Task: estimate the GGA-PBEsol result for Mg4GeSiO8 in P3m1.
Answer: harmonic average of the effective mass of holes over crystal directions 3.441 m₀

Q: What does GGA-PBEsol give for HfSnO4 in P2_1/m (under biaxial strain of -0.5% in the (010) plane)?
A: The harmonic average of the effective mass of holes over crystal directions is 1.899 m₀, the strain energy per atom is 0.604 meV/atom and the avg. in-plane stress (+ = tension) is -1.387 GPa.

Task: estimate the GGA-PBEsol result for Ag2GaAlO4 in C2/m (at 5 GPa).
Answer: harmonic average of the effective mass of holes over crystal directions 1.134 m₀

Task: estimate the r2SCAN+rVV10 result for a sheet of Hf2ZrS2Se4 (+1.5% uniaxial strain in its plane, at right angles to a shortest lattice vector).
Answer: harmonic average of the effective mass of holes over crystal directions 0.227 m₀

Q: What does GGA-PBE give for moissanite-6H (SiC)?
A: The harmonic average of the effective mass of holes over crystal directions is 0.611 m₀.
Experimentally, it has a hole mass of 1 m_e (6H).

Task: estimate the r²SCAN result for Li5AgO2S in P4/mmm (under uniaxial strain of +1.5% in the [100] direction, other dimensions fixed).
Answer: harmonic average of the effective mass of holes over crystal directions 1.162 m₀

Task: estimate the GGA-PBE result for Li2ZnTiH8 in P-1 (uniaxial [001] strain of -3%).
Answer: harmonic average of the effective mass of holes over crystal directions 1.224 m₀

Q: What does GGA-PBE give for NaRb3H4 in Pmmm (uniaxial [010] strain of +1%) (remark: doubtful)?
A: The harmonic average of the effective mass of holes over crystal directions is 0.876 m₀.